Computed values

rock-salt InN (Fm-3m), -0.8% biaxial strain in the (110) plane; optB88-vdW; density of states within about 0.2 eV of the Fermi level 0.102 states/eV per atom; energy relative to the unstrained cell 1.737 meV/atom; mean in-plane stress, positive in tension -2.685 GPa
tetragonal Ag2InBS4 (I-4), +3% biaxial strain in the (001) plane, other dimensions held; PBEsol; energy relative to the unstrained cell 17.14 meV/atom; mean in-plane stress, positive in tension 4.345 GPa
tetragonal Zr6Ti4CuAg intermetallic (I4/mmm); r2SCAN; lowest optical phonon at the zone centre (negative if imaginary) 75.90 cm⁻¹
orthorhombic Ge3Si2C3 (Fmm2); r2SCAN; volume 13 Å³/atom
cubic cesium sodium iridium oxide Cs2NaIrO6 (Fm-3m); PBEsol0; calculated smallest direct gap 2.190 eV
rock-salt InP (Fm-3m); WC+SOC; density of states within about 0.2 eV of the Fermi level 0.547 states/eV per atom; mean Fermi velocity 7.306 10⁵ m/s
rhombohedral scandium gallium nitride Sc6GaN7 (R-3); EV93; mean electronic relative permittivity 10.11; long-wavelength refractive index (mean over directions) 3.179
monoclinic Cd7Sn3 intermetallic (C2/m); BEEF-vdW; volume 26 Å³/atom
CdPbPAs (I212121); PET-OMAD-S (machine-learned potential); volume 28 Å³/atom
trigonal rubidium sodium platinum carbide RbNaPtC2 (P3m1); PBEsol; energy of formation 0.0 eV/atom
tetragonal Zr2Ti2PbGa intermetallic (I4mm); HSE06; density of states within about 0.2 eV of the Fermi level 0.514 states/eV per atom; spin polarisation near the Fermi level 3.11 %; largest spin moment on one atom 0.996 μB
Sn2Si7C (R3m), -1.5% biaxial strain in the (0001) plane; r2SCAN (remark: without LO-TO splitting); top optical phonon 724 cm-1
rhombohedral gallium vanadium oxide Ga3VO7 (R3m), +1% biaxial strain in the (11-20) plane; GFN1-xTB (tight binding); volume 12 Å³/atom
cubic hafnium indium nitride HfIn3N4 (Pm-3m), +1.6% biaxial strain in the (110) plane; r2SCAN; density of states within about 0.2 eV of the Fermi level 0.266 states/eV per atom; energy relative to the unstrained cell 5.393 meV/atom; mean in-plane stress, positive in tension 4.261 GPa
trigonal cesium silver iridium chloride Cs2AgIrCl6 (P-3m1); r2SCAN (remark: without LO-TO splitting); top optical phonon 305 cm-1
orthorhombic strontium copper oxide SrCu2O4 (Pmna); r2SCAN; lowest optical phonon at the zone centre (negative if imaginary) 67.38 cm⁻¹; mean lattice thermal conductivity at 300 K 9.961 W/(m K); mean lattice thermal conductivity at 300 K with a single isotope of each element 10.03 W/(m K)
orthorhombic titanium tungsten carbide TiW2C2 (Immm); HSE06; volume 12 Å³/atom
rhombohedral In4AsBi3 (R3m); PBEsol; elastic constant C33 68.00 GPa; elastic constant C44 14.05 GPa; Poisson's ratio (Hill average) 0.325; longitudinal speed of sound in a polycrystal 2.959 km/s; transverse speed of sound in a polycrystal 1.508 km/s; elastic Debye temperature 153.2 K
orthorhombic VAu intermetallic (Pmma); mBEEF; density of states within about 0.2 eV of the Fermi level 0.902 states/eV per atom; mean Fermi velocity 2.957 10⁵ m/s
Zr2Sn3S10 (P-3m1); LDA; mean electron mass 0.60 m_e
triclinic BeCu2SnSeS3 (P1), at 5 GPa; HSE06 (remark: without LO-TO splitting); top optical phonon 569 cm-1
NiAs-type scandium monotelluride, +2% uniaxial strain along [1-100], other dimensions held; r2SCAN (remark: doubtful); mean Fermi velocity 2.860 10⁵ m/s
YTiIr2 (P4/mmm); vdW-DF-cx; density of states within about 0.2 eV of the Fermi level 0.806 states/eV per atom; mean Fermi velocity 3.143 10⁵ m/s
monoclinic lithium silver indium oxide LiAg2In3O6 (C2/m); MACE-MPA-0 (machine-learned potential); shear modulus (Hill average) 27.80 GPa; Young's modulus (Hill average) 76.05 GPa; Poisson's ratio (Hill average) 0.367; longitudinal speed of sound in a polycrystal 4.691 km/s; transverse speed of sound in a polycrystal 2.147 km/s; elastic Debye temperature 290.7 K